DFT results

- initially bare Mo(110), after adsorbing 28.6 F per nm², 0.84 nm² cell: r2SCAN+rVV10 (remark: a rebuilt layer, which a real surface needn't reach; from a provisional projection) mean ICOHP of the intact back bonds to Mo before the modification (lifted surface Mo bonded to 4 F of the added atoms) -2.23 eV, mean ICOHP of the intact back bonds to Mo after the modification (lifted surface Mo bonded to 4 F of the added atoms) -6.67 eV